Calculated properties

We ran transition-state theory on rev-vdW-DF2//r²SCAN+rVV10 on the reaction Mo(cht)(CO)3 → C10H7MoO3* + H* (by C-H scission, on the surface's metal atoms; Mo(cht)(CO)3 = tricarbonyl(cycloheptatriene)molybdenum) at a full inhibitor layer of pyridine (bound by pyridine → C5H4N* + ½ H2; 4.5 per nm²) on clean TiN (100) facet (lateral cell area 1.78 nm², under 10 Pa of gas) (remark: not checked against measurements; a higher saddle may lie on the way; with estimated vibrations) and found that its log10 of the reaction probability per surface collision at 250 °C is -33.7.
When the reaction [C4H10O3P]* + Mo(PhEt)2 → [C4H10O3P]Mo(PhEt)* + PhEt (Mo(PhEt)2 = bis(ethylbenzene)molybdenum) at a full inhibitor layer of butylphosphonic acid (bound by BuPO3H2 + OH* → PC4H10O3* + H2O; 3.4 per nm²), less one molecule per cell, on amorphous SiO2 with 4.1×10¹⁴ OH/cm² (lateral cell area 1.45 nm², under 10 Pa of gas) is calculated with transition-state theory on r²SCAN+rVV10 (remark: not checked against measurements; no saddle was found; one patch of a glass that a learned potential made; the products lie above the transition state; the slab has a lower form; with estimated vibrations), the log10 of the reaction probability per surface collision at 250 °C is -24.3.
When the reaction Mo(C6H6)2 → C12H11Mo* + H* (by C-H scission) at a full inhibitor layer of aniline (bound by aniline → C6H6N* + ½ H2; 2.7 per nm²) on clean (110) surface of tungsten (lateral cell area 1.48 nm², under 10 Pa of gas) is calculated with transition-state theory on rev-vdW-DF2//r²SCAN+rVV10 (remark: not checked against measurements; a structure isn't fully relaxed; the inhibitors move aside, over an unknown barrier; with estimated vibrations), the log10 of the reaction probability per surface collision at 250 °C is -8.9.
We ran transition-state theory on optB88-vdW//r²SCAN+rVV10 on the reaction O-[C4H12NSi]* + HfCp(OMe)3 → O-Hf(C5H5)(OMe)2* + [C4H12NSi]OMe (HfCp(OMe)3 = (cyclopentadienyl)trimethoxohafnium) at a full inhibitor layer of bis(dimethylamino)dimethylsilane (bound by SiMe2(NMe2)2 + H* → SiC4H12N* + C2H7N; 1.7 per nm²) on amorphous HfO2 with 6.7×10¹⁴ OH/cm² (lateral cell area 1.19 nm², under 10 Pa of gas) (remark: not checked against measurements; a higher saddle may lie on the way; no saddle was found; one patch of a glass that a learned potential made; the products lie above the transition state; with estimated vibrations) and found that its log10 of the reaction probability per surface collision at 250 °C is -8.7.
We ran transition-state theory on r²SCAN+rVV10 on the reaction MoO2Cl2 → MoO2Cl* + Cl* on bare Cu(110) (1.08 nm² cell, gas at 10 Pa) (remark: this method missed its lab check on sticking probabilities; an upper limit; no saddle was found) and found that its log10 of the reaction probability per surface collision at 250 °C is 0.0.
When the reaction [C8H17O3P]H* + MoCl5 → [C8H17O3P]MoCl4* + HCl at a full inhibitor layer of octylphosphonic acid (bound by OctPO3H2 → PC8H18O3* + ½ H2; 5.9 per nm²), less one molecule per cell, on clean (110) surface of molybdenum (lateral cell area 1.54 nm², under 10 Pa of gas) is calculated with transition-state theory on rev-vdW-DF2//r²SCAN+rVV10 (remark: not checked against measurements; a higher saddle may lie on the way; each molecule is taken to wait as the bound ion; from a constrained structure, not a true saddle; the reference layer relaxed to a lower form; with estimated vibrations), the log10 of the reaction probability per surface collision at 400 °C is -8.0.
We ran transition-state theory on optB88-vdW//r²SCAN+rVV10 on the reaction [C2H3O2]* + Ta(NMe2)5 → NMe2* + [C2H3O2]Ta(NMe2)4* (Ta(NMe2)5 = pentakis(dimethylamido)tantalum) at a full inhibitor layer of acetic acid (bound by AcOH → C2H3O2* + ½ H2; 5.2 per nm²) on distorted bare cubic TaN(100) surface (lateral cell area 1.54 nm², under 10 Pa of gas) (remark: not checked against measurements; a structure isn't fully relaxed; from a constrained structure, not a true saddle; the ideal slab's distortion is peculiar to this cell; with estimated vibrations) and found that its log10 of the reaction probability per surface collision at 250 °C is -41.0.
We ran transition-state theory on optB88-vdW//r²SCAN+rVV10 on the reaction N-H* + SiCl4 → N-SiCl3* + HCl on NH2/NH-terminated amorphous Si3N4 (4.3 NH2/nm², 4.3 NH/nm²) (lateral cell area 1.16 nm², under 10 Pa of gas) (remark: r2SCAN+rVV10 missed its lab check on sticking probabilities; a lower path may exist; an adduct forms first, over the path's highest saddle; its edge-sharing tetrahedra may be unusually reactive; one patch of a glass that a learned potential made; the slab has a lower form) and found that its log10 of the reaction probability per surface collision at 250 °C is -1.7.